the reaction SiH2OCH(CH2N(CH3)2)(CH3)* → dmap* + SiH2* on Ni/Si-terminated NiSi(111) (dmap: 1-dimethylamino-2-propoxide) was studied in RPBE//rev-vdW-DF2, where its activation barrier from the adsorbed reactant equals 0.07 eV. Within optB88-vdW//rev-vdW-DF2, the reaction Ir(CH3C(O)CHC(CH2)O)(CO)2* → Ir(CO)2* + CH3C(O)CHC(CH2)O* on Si-terminated IrSi(011) (axes b < a < c) (remark: the same calculation in rev-vdW-DF2 missed its lab check; a bond is so stretched that an adsorbate may be little more than its pieces) is found to have an activation barrier from the adsorbed reactant of 0.42 eV. MoOF3* → MoOF2* + F* on Mo(110) was studied in optB88-vdW//rev-vdW-DF2 (remark: the same calculation in rev-vdW-DF2 missed its lab check), where its activation barrier from the adsorbed reactant equals 0.41 eV. the surface reaction Ru(PF2)2(PF3)2_ads → Ru(PF2)(PF3)2_ads + PF2_ads over Ru(0001) was studied in rev-vdW-DF2 (remark: this method missed its lab check), where its activation barrier from the adsorbed reactant equals 0.29 eV. Within RPBE//rev-vdW-DF2, *SiH3 → *SiH2 + *H on C54-TiSi2(111) (Si-terminated) is found to have an activation barrier from the adsorbed reactant of 0.16 eV. the reaction TiI2* → TiI* + I* on N/Ti-terminated TiN(100) was studied in optB88-vdW//rev-vdW-DF2 (remark: the same calculation in rev-vdW-DF2 missed its lab check; the saddle has no imaginary mode on a rigid slab), where its activation barrier from the adsorbed reactant equals 1.28 eV. Within RPBE//rev-vdW-DF2, the reaction AlH(Cp)* → AlH* + (Cp)* on Al/Rh-terminated RhAl(110) is found to have an activation barrier from the adsorbed reactant of 0.19 eV. the CH3C(C)CH* fragmentation step giving CH3CC* + CH* on a CoAl(110) slab with an Al/Co mixed termination was studied in r2SCAN+rVV10//rev-vdW-DF2 (remark: the same calculation in rev-vdW-DF2 missed its lab check; the slab's lower magnetic state isn't used), where its activation barrier from the adsorbed reactant equals 0.62 eV. Within RPBE//rev-vdW-DF2, SiH3N(C(CH3)(NCH(CH3)2))(CH(CH3)2)* → iPr-amd* + SiH3* on the Ni-terminated δ-Ni2Si(100) surface (axes b < a < c) (iPr-amd: N,N'-diisopropylacetamidinate) (remark: it probably has a faster way to split) is found to have an activation barrier from the adsorbed reactant of 1.21 eV and an energy of the transition state relative to the gas-phase reactant of 0.52 eV. the splitting of surface-bound Ta(HF)NF2 into surface-bound TaNF2 and HF on the nitrogen-terminated (10-11) face of the epsilon phase of TaN was studied in r2SCAN+rVV10//rev-vdW-DF2 (remark: the same calculation in rev-vdW-DF2 missed its lab check; freeing the products takes more than this barrier; a reactant or product has no intact minimum; further bonds break past the saddle), where its activation barrier from the adsorbed reactant equals 0.13 eV. Within rev-vdW-DF2, the surface reaction C2H2(ads) → CHC(ads) + H(ads) on the Mo/N-terminated (001) plane of β-Mo2N (remark: this method missed its lab check) is found to have an activation barrier from the adsorbed reactant of 0.33 eV and an energy of the transition state relative to the gas-phase reactant of -2.43 eV. the reaction Al(dmap)* → Al* + dmap* on Al/Ni-terminated NiAl(110) (dmap: 1-dimethylamino-2-propoxide) was studied in rev-vdW-DF2 (remark: this method missed its lab check; DFT didn't follow the whole path), where its activation barrier from the adsorbed reactant equals 1.75 eV. the reaction Ir(EtCp)* → Ir* + (EtCp)* on Al/Ir-terminated IrAl(110) was studied in RPBE//rev-vdW-DF2 (remark: the barrier may be too low, as DFT didn't follow the whole path; a much lower path may exist; DFT didn't follow the whole path), where its activation barrier from the adsorbed reactant equals 2.79 eV. Within r2SCAN+rVV10//rev-vdW-DF2, the surface reaction CH2CO_ads → CH2_ads + CO_ads over Ir(211) (remark: the same calculation in rev-vdW-DF2 missed its lab check; the saddle is mainly another motion than the bond's breaking) is found to have an activation barrier from the adsorbed reactant of 0.00 eV and an energy of the transition state relative to the gas-phase reactant of -2.45 eV. CNH_ad → CN_ad + H_ad on Al-terminated γ-TiAl (110) was studied in rev-vdW-DF2 (remark: this method missed its lab check), where its activation barrier from the adsorbed reactant equals 0.96 eV. the reaction Rh(acac)(cod)* → Rh(cyclo[CCH2CH2CHCHCH2CH2CH])(acac)* + H* on Rh(211) (acac: acetylacetonate, cod: 1,5-cyclooctadiene) was studied in r2SCAN+rVV10//rev-vdW-DF2 (remark: the same calculation in rev-vdW-DF2 missed its lab check; the slab's lower magnetic state isn't used), where its activation barrier from the adsorbed reactant equals 0.18 eV and its energy of the transition state relative to the gas-phase reactant equals -3.44 eV. Within optB88-vdW//rev-vdW-DF2, *COH → *CO + *H on NbSi2(10-12) (Si-terminated) (remark: the same calculation in rev-vdW-DF2 missed its lab check) is found to have an activation barrier from the adsorbed reactant of 0.46 eV. N(CH3)2 ligand loss from Al(N(CH3)2)Cl* to give AlCl* and N(CH3)2* on the Al-terminated (110) surface of Al3Ti was studied in RPBE//rev-vdW-DF2, where its activation barrier from the adsorbed reactant equals 0.91 eV. Within rev-vdW-DF2, the reaction CH2C(O)CHN(CH2)CH2O* → CH2NCHC(CH2)O* + HCHO* on Cu(111) (remark: this method missed its lab check) is found to have an activation barrier from the adsorbed reactant of 0.93 eV. Within rev-vdW-DF2, the reaction CH3NH* → CH3* + NH* on Si-terminated MnP-type RhSi(011) (axes b < a < c) (remark: this method missed its lab check) is found to have an activation barrier from the adsorbed reactant of 2.72 eV. the reaction Co(acac)* → Co(CH3C(O)CHC(CH2)O)* + H* on Si-terminated CoSi2(111) (acac: acetylacetonate) was studied in rev-vdW-DF2 (remark: this method missed its lab check), where its activation barrier from the adsorbed reactant equals 1.09 eV. Within rev-vdW-DF2, *AlHCl2 → *AlHCl + *Cl on Al3Ta(110) (Al-terminated) (remark: this method missed its lab check; the top lies below the separated reactants or products) is found to have an activation barrier from the adsorbed reactant of 0.55 eV and an energy of the transition state relative to the gas-phase reactant of -1.63 eV. Within RPBE//rev-vdW-DF2, the reaction SiH2Cl* → SiH2* + Cl* on Co/Si-terminated CoSi(100) is found to have an activation barrier from the adsorbed reactant of 0.12 eV. Within optB88-vdW//rev-vdW-DF2, the reaction CH3OH* → CH3O* + H* on Si-terminated PtSi(011) (axes b < a < c) (remark: the same calculation in rev-vdW-DF2 missed its lab check) is found to have an activation barrier from the adsorbed reactant of 0.31 eV and an energy of the transition state relative to the gas-phase reactant of -0.50 eV.